Li₂NaRh₃S₆ (space group R3̄), uniaxial strain ε = -0.8% along [0001]
functional: PBEsol
hole mass (harmonic mean over directions): 1.239 m_e
energy relative to the unstrained cell: 0.244 meV/atom
uniaxial stress, positive in tension: -0.593 GPa

Cd4Hg3S6Se (space group R3m)
functional: r2SCAN
hole mass (harmonic mean over directions): 0.190 m_e

GaBN2 (space group P3m1), +1% biaxial strain in the (0001) plane
functional: MVS
hole mass (harmonic mean over directions): 0.711 m_e

AsRuS (space group P2₁), in the unit cell of RuAsSe
functional: PBEsol
hole mass (harmonic mean over directions): 1.311 m_e

BaNb6O16 (space group Amm2)
functional: HSE06
remark: doubtful
hole mass (harmonic mean over directions): 2.198 m_e

CCdFKO₃ (space group P6̄m2), at p = 6 GPa
functional: PBEsol
remark: doubtful
hole mass (harmonic mean over directions): 6.430 m_e

ILi₆O₅P (space group F4̄3m), +2% biaxial strain parallel to (001)
functional: r2SCAN
remark: doubtful
hole mass (harmonic mean over directions): 3.328 m_e

Br₄CdNa₂ (space group Cmmm), [001] axis strained by -2.25%, remaining dimensions unchanged
functional: PBEsol
remark: doubtful
hole mass (harmonic mean over directions): 1.519 m_e

Li5PO (space group P4/mmm)
functional: MS2
hole mass (harmonic mean over directions): 0.412 m_e

AuF₆GaNa₂ (space group C2/m), -1% biaxial strain parallel to (100)
functional: HSE06
remark: doubtful
hole mass (harmonic mean over directions): 5.563 m_e

ilmenite zinc tin trioxide, uniaxial strain ε = +0.5% along [0001]
functional: PBEsol
hole mass (harmonic mean over directions): 2.485 m_e
energy relative to the unstrained cell: 0.103 meV/atom
uniaxial stress, positive in tension: 0.836 GPa

AuCaGeNaS₄ (space group C2)
functional: GLLB-SC
hole mass (harmonic mean over directions): 1.124 m_e

Hf₃O₈Sn (space group R3̄m), at p = 15 GPa
functional: PBEsol
hole mass (harmonic mean over directions): 0.890 m_e

N₆Zn (space group C2), at p = 2 GPa
functional: PBEsol
remark: doubtful
hole mass (harmonic mean over directions): 1.751 m_e

Ge₃N₄O₂Si (space group P1), +1.5% biaxial strain parallel to (001)
functional: r2SCAN+rVV10
hole mass (harmonic mean over directions): 5.366 m_e

HfO₆Pd₂ (space group P3̄1m)
functional: r2SCAN
remark: doubtful
hole mass (harmonic mean over directions): 1.447 m_e